Crystal; Space group; Case; Method; Remark; Direct MPE electron capture cross section at 300 K (initial charge +1) [cm²]
3C-SiC; F-43m; Mo on Si's site, net spin 1 μB at charge +1 and 2 μB at charge 0; r²SCAN + one-dimensional multiphonon theory with HSE06 coupling; "other routes probably dominate; such values missed their lab check badly, and real capture can be far faster"; 1e-21